crystal & case & functional & remark & result \\
\hline
amorphous In-Ga-Zn oxide (In:Ga:Zn = 10:1:1) & In atom (bonded to 6 O; 3.86 Å from the defect) at interstitial H (charge +1; as a hydroxyl; nearest metals Zn at 2.5 Å, In at 2.8 Å, In at 2.9 Å, In at 2.9 Å and In at 3.0 Å) & DFT (r2SCAN) & such values missed their lab check, which had only other elements; a learned potential made the glass & ¹¹⁵In NMR quadrupolar coupling parameter C_Q -260 MHz; EFG asymmetry parameter η 0.76 \\
a-In-Ga-O (cation ratio In:Ga = 3:1) & In atom (bonded to 5 O; 3.47 Å from the defect) at an O vacancy (charge 0; the missing O was bonded to 4 In; nearest metals In at 1.7 Å, In at 2.3 Å, In at 2.6 Å, In at 2.7 Å and Ga at 2.9 Å) & DFT (r2SCAN) & such values missed their lab check, which had only other elements; a learned potential made the glass; it may ionize in a larger cell & ¹¹⁵In NMR quadrupolar coupling parameter C_Q -157 MHz; EFG asymmetry parameter η 0.14 \\
amorphous In-Zn oxide (In:Zn = 2:1) & In atom (bonded to 5 O at 2.11 to 2.19 Å), defect-free, quenched sample 8 & DFT (r2SCAN) & such values missed their lab check, which had only other elements; a learned potential made the glass; the sign means little, as η is near 1 & ¹¹⁵In NMR quadrupolar coupling parameter C_Q 76 MHz; EFG asymmetry parameter η 1 \\
amorphous In-Ga-Zn oxide (In:Ga:Zn = 2:3:1) & In atom (bonded to 5 O; 3.74 Å from the defect) at an O vacancy (charge +2; the missing O was bonded to 2 In, 1 Ga and 1 Zn; nearest metals In at 2.3 Å, In at 2.6 Å, Zn at 2.7 Å, Ga at 2.7 Å and In at 3.4 Å) & DFT (r2SCAN) & such values missed their lab check, which had only other elements; a learned potential made the glass & ¹¹⁵In NMR quadrupolar coupling parameter C_Q 211 MHz; EFG asymmetry parameter η 0.42 \\
amorphous In-Ga-Zn-O (In:Ga:Zn = 4:2:3) & In atom (bonded to 6 O; 3.91 Å from the defect) at an O vacancy (charge 0; the missing O was bonded to 1 In, 1 Ga and 1 Zn; nearest metals Ga at 1.7 Å, Zn at 1.9 Å, In at 2.4 Å, Zn at 3.0 Å and Zn at 3.5 Å) & DFT (r2SCAN) & such values missed their lab check, which had only other elements; a learned potential made the glass; the sign means little, as η is near 1 & ¹¹⁵In NMR quadrupolar coupling parameter C_Q 110 MHz; EFG asymmetry parameter η 0.96 \\
a-InGaZnO$_{4}$ at a low density of 5.24 g/cm³ & In atom (with a share of the trapped electrons; neighbours O at 2.14, 2.14, 2.14 and 2.61 Å; nearest metal In at 2.86 Å; 1.62 Å from the defect) at an O vacancy with one H 2.6 Å away (charge -1; as H on metal; the missing O was bonded to 2 In and 2 Zn; the metals nearest to the vacant site are In at 1.6 Å, In at 2.0 Å, Zn at 2.2 Å, Zn at 2.3 Å and Ga at 3.4 Å) & DFT (r2SCAN) & such values missed their lab check, which had only other elements; a learned potential made the glass; metals trap two of the electrons, and in HSE06 such forms are almost never as stable as charge +1 & ¹¹⁵In NMR quadrupolar coupling parameter C_Q -337 MHz; EFG asymmetry parameter η 0.39 \\
amorphous In$_{2}$O$_{3}$ & In atom (bonded to 5 O and 1 H; to 6 O without the defect; 2.17 Å from the defect) at an O vacancy holding two H (charge 0; as two H on metals; the missing O was bonded to 4 In; nearest metals In at 2.0 Å, In at 2.2 Å, In at 2.3 Å, In at 2.4 Å and In at 3.3 Å) & HSE06 on r2SCAN geometries & such values missed their lab check, which had only other elements; a learned potential made the glass & ¹¹⁵In NMR quadrupolar coupling parameter C_Q 199 MHz \\
a-In-Ga-O (cation ratio In:Ga = 1:1) & In atom (bonded to 5 O; 3.78 Å from the defect) at an O vacancy (charge +2; the missing O was bonded to 2 In and 2 Ga; nearest metals Ga at 2.0 Å, Ga at 2.1 Å, In at 2.4 Å, In at 2.5 Å and Ga at 3.2 Å) & HSE06 on r2SCAN geometries & such values missed their lab check, which had only other elements; a learned potential made the glass & ¹¹⁵In NMR quadrupolar coupling parameter C_Q -221 MHz \\
a-In-Ga-O (cation ratio In:Ga = 1:2) & In atom (bonded to 6 O; 2.79 Å from the defect) at interstitial H (charge +1; as a hydroxyl; nearest metals Ga at 2.3 Å, Ga at 2.5 Å, Ga at 2.6 Å, In at 2.8 Å and In at 2.9 Å) & DFT (r2SCAN) & such values missed their lab check, which had only other elements; a learned potential made the glass & ¹¹⁵In NMR quadrupolar coupling parameter C_Q -126 MHz; EFG asymmetry parameter η 0.59 \\
amorphous In-Ga-Zn oxide (In:Ga:Zn = 4:1:1) & In atom (bonded to 6 O; 2.68 Å from the defect) at interstitial H (charge -1; as a hydroxyl; nearest metals In at 2.6 Å, In at 2.6 Å, In at 2.7 Å, Ga at 3.1 Å and In at 3.1 Å) & HSE06 on r2SCAN geometries & such values missed their lab check, which had only other elements; a learned potential made the glass; metals trap two of the electrons, and in HSE06 such forms are almost never as stable as charge +1; includes a lasting rearrangement of the glass & ¹¹⁵In NMR quadrupolar coupling parameter C_Q 185 MHz \\
amorphous In-Ga-Zn oxide (In:Ga:Zn = 1:3:2) & In atom (bonded to 5 O; 2.65 Å from the defect) at interstitial H (charge -1; as a hydroxyl; nearest metals Zn at 2.4 Å, Ga at 2.4 Å, In at 2.7 Å, Zn at 2.8 Å and Zn at 2.8 Å) & LAK on r2SCAN geometries & such values missed their lab check, which had only other elements; a learned potential made the glass; metals trap two of the electrons, and in HSE06 such forms are almost never as stable as charge +1 & ¹¹⁵In NMR quadrupolar coupling parameter C_Q -269 MHz \\
a-In-Ga-O (cation ratio In:Ga = 2:1) & In atom (bonded to 5 O; 3.88 Å from the defect) at an O vacancy holding one H (charge +1; as H on metal; the missing O was bonded to 1 In and 2 Ga; nearest metals Ga at 1.9 Å, Ga at 2.5 Å, In at 2.6 Å, In at 2.9 Å and Ga at 3.6 Å) & HSE06 on r2SCAN geometries & such values missed their lab check, which had only other elements; a learned potential made the glass & ¹¹⁵In NMR quadrupolar coupling parameter C_Q 153 MHz \\
a-In-Zn-O (cation ratio In:Zn = 1:2) & In atom (bonded to 4 O; 2.63 Å from the defect) at interstitial H (charge -1; as a hydroxyl; nearest metals Zn at 2.4 Å, Zn at 2.4 Å, In at 2.6 Å, In at 2.7 Å and Zn at 2.7 Å) & DFT (r2SCAN) & such values missed their lab check, which had only other elements; a learned potential made the glass; it may ionize in a larger cell; metals trap two of the electrons, and in HSE06 such forms are almost never as stable as charge +1; includes a lasting rearrangement of the glass & ¹¹⁵In NMR quadrupolar coupling parameter C_Q 284 MHz; EFG asymmetry parameter η 0.53 \\
amorphous In-Ga-Zn-O (In:Ga:Zn = 1:4:1) & In atom (bonded to 6 O; 3.66 Å from the defect) at an O vacancy holding one H (charge -1; as H on metal; the missing O was bonded to 2 Ga and 1 Zn; nearest metals Ga at 1.5 Å, Ga at 1.5 Å, Zn at 2.1 Å, Zn at 3.5 Å and Zn at 3.6 Å) & LAK on r2SCAN geometries & such values missed their lab check, which had only other elements; a learned potential made the glass; metals trap two of the electrons, and in HSE06 such forms are almost never as stable as charge +1 & ¹¹⁵In NMR quadrupolar coupling parameter C_Q 91 MHz \\
amorphous In-Ga-Zn oxide (In:Ga:Zn = 3:2:1) & In atom (neighbours O at 2.08, 2.10, 2.12 and 2.15 Å; H at 1.98 Å; nearest metal Zn at 2.82 Å; 1.98 Å from the defect) at an O vacancy holding one H (charge +1; as H on metal; the missing O was bonded to 2 In, 1 Ga and 1 Zn; nearest metals In at 2.0 Å, In at 2.1 Å, Ga at 2.7 Å, Zn at 2.9 Å and Zn at 3.0 Å) & LAK on r2SCAN geometries & such values missed their lab check, which had only other elements; a learned potential made the glass & ¹¹⁵In NMR quadrupolar coupling parameter C_Q -150 MHz; EFG asymmetry parameter η 0.61 \\
amorphous In-Zn oxide (In:Zn = 5:1) & In atom (neighbours O at 2.07, 2.11, 2.11, 2.21 and 2.47 Å; nearest metal In at 3.05 Å; 2.14 Å from the defect) at an O vacancy (charge +2; the missing O was bonded to 3 In; nearest metals In at 2.1 Å, In at 2.1 Å, In at 2.7 Å, Zn at 3.0 Å and In at 3.8 Å) & DFT (r2SCAN) & such values missed their lab check, which had only other elements; a learned potential made the glass & ¹¹⁵In NMR quadrupolar coupling parameter C_Q -334 MHz; EFG asymmetry parameter η 0.78 \\
amorphous In-Ga-Zn-O (In:Ga:Zn = 3:1:1) & In atom (bonded to 6 O at 2.10 to 2.31 Å), pristine structure from quench run 8 & DFT (r2SCAN) & such values missed their lab check, which had only other elements; a learned potential made the glass & ¹¹⁵In NMR quadrupolar coupling parameter C_Q -240 MHz; EFG asymmetry parameter η 0.41 \\
amorphous In-Ga-Zn oxide (In:Ga:Zn = 2:1:3) & In atom (bonded to 6 O; to 5 O without the defect; 3.39 Å from the defect) at an O vacancy (charge +2; the missing O was bonded to 1 Ga and 2 Zn; nearest metals Zn at 2.0 Å, Ga at 2.4 Å, Zn at 2.7 Å, Zn at 2.8 Å and Ga at 3.3 Å) & DFT (r2SCAN) & such values missed their lab check, which had only other elements; a learned potential made the glass; includes a lasting rearrangement of the glass & ¹¹⁵In NMR quadrupolar coupling parameter C_Q -155 MHz; EFG asymmetry parameter η 0.80 \\
amorphous In-Ga-Zn-O (In:Ga:Zn = 5:1:3) & In atom (bonded to 5 O; 3.57 Å from the defect) at an O vacancy holding one H (charge +1; as H on metal; the missing O was bonded to 4 In; nearest metals In at 2.0 Å, In at 2.0 Å, In at 2.3 Å, In at 3.6 Å and In at 3.6 Å) & DFT (r2SCAN) & such values missed their lab check, which had only other elements; a learned potential made the glass & ¹¹⁵In NMR quadrupolar coupling parameter C_Q -334 MHz; EFG asymmetry parameter η 0.19 \\
amorphous In-Ga-Zn oxide (In:Ga:Zn = 1:2:1) & In atom (bonded to 5 O; 2.61 Å from the defect) at interstitial H (charge +1; as a hydroxyl; nearest metals Zn at 2.4 Å, Ga at 2.4 Å, In at 2.6 Å, In at 2.6 Å and In at 2.7 Å) & LAK on r2SCAN geometries & such values missed their lab check, which had only other elements; a learned potential made the glass & ¹¹⁵In NMR quadrupolar coupling parameter C_Q -155 MHz \\
amorphous In-Ga-Zn oxide (In:Ga:Zn = 1:1:2) & In atom (with a share of the trapped electrons; neighbours O at 2.09, 2.23, 2.23 and 2.42 Å; nearest metal Zn at 2.74 Å; 4.04 Å from the defect) at interstitial H (charge -1; as a hydroxyl; nearest metals Zn at 2.2 Å, In at 2.4 Å, Zn at 2.4 Å, Zn at 2.7 Å and Zn at 3.0 Å) & DFT (r2SCAN) & such values missed their lab check, which had only other elements; a learned potential made the glass; it may ionize in a larger cell; metals trap two of the electrons, and in HSE06 such forms are almost never as stable as charge +1 & ¹¹⁵In NMR quadrupolar coupling parameter C_Q -172 MHz; EFG asymmetry parameter η 0.46 \\
a-In-Zn-O (cation ratio In:Zn = 1:1) & In atom (bonded to 5 O; 3.93 Å from the defect) at interstitial H (charge -1; as H on metal; nearest metals In at 1.8 Å, Zn at 2.6 Å, In at 3.1 Å, Zn at 3.1 Å and Zn at 3.1 Å) & HSE06 on r2SCAN geometries & such values missed their lab check, which had only other elements; a learned potential made the glass; usually not the lowest form at this charge & ¹¹⁵In NMR quadrupolar coupling parameter C_Q -171 MHz \\
amorphous In-Ga-Zn-O (In:Ga:Zn = 5:1:6) & In atom (bonded to 5 O; 3.64 Å from the defect) at interstitial H (charge +1; as a hydroxyl; nearest metals Zn at 2.4 Å, In at 2.5 Å, In at 2.6 Å, In at 2.7 Å and In at 3.0 Å) & DFT (r2SCAN) & such values missed their lab check, which had only other elements; a learned potential made the glass; the structure isn't a minimum in HSE06 & ¹¹⁵In NMR quadrupolar coupling parameter C_Q 234 MHz; EFG asymmetry parameter η 0.79 \\
amorphous In-Ga-Zn-O (In:Ga:Zn = 2:1:1) & In atom (bonded to 6 O; to 5 O without the defect; 3.97 Å from the defect) at an O vacancy (charge 0; the missing O was bonded to 2 In, 1 Ga and 1 Zn; nearest metals Ga at 2.2 Å, Zn at 2.2 Å, In at 2.3 Å, In at 2.6 Å and In at 3.0 Å) & DFT (r2SCAN) & such values missed their lab check, which had only other elements; a learned potential made the glass; includes a lasting rearrangement of the glass & ¹¹⁵In NMR quadrupolar coupling parameter C_Q -232 MHz; EFG asymmetry parameter η 0.67 \\